Simulation summary

- HfZrO4 [Pc], Sr on Hf's site next to Ta on Hf's site, polar orthorhombic phase, Hf and Zr in alternate (001) planes, charge 0, spin 1/2, about C1 symmetry, nucleus: Zr with 7 O at 2.03 to 2.29 Å, 4.01 Å from the atom with the most spin: DFT-HSE06 (remark: this charge is never the stable one; the isotropic part is numerically unsure by about 3 MHz; the isotropic part lacks core polarization) A(⁹¹Zr) principal value (smallest in magnitude) -10.7 MHz, zirconium-91 principal hyperfine coupling (intermediate in magnitude) -10.9 MHz, zirconium-91 principal hyperfine coupling (largest in magnitude) -26.2 MHz
- monoclinic zirconium(IV) oxide, N dopant on an O site next to a Mg dopant on a Zr site, charge +2, spin 1/2, on the O site with 3 Zr at a mean 2.09 Å, about C1 symmetry, nucleus: Zr with 6 O at 2.00 to 2.30 Å and 1 N at 2.63 Å, 2.63 Å from the atom with the most spin: DFT-HSE06 (remark: the isotropic part is numerically unsure by about 3 MHz; the isotropic part lacks core polarization) A(⁹¹Zr) principal value (smallest in magnitude) 6.36 MHz, zirconium-91 principal hyperfine coupling (intermediate in magnitude) 14.9 MHz, zirconium-91 principal hyperfine coupling (largest in magnitude) 15.5 MHz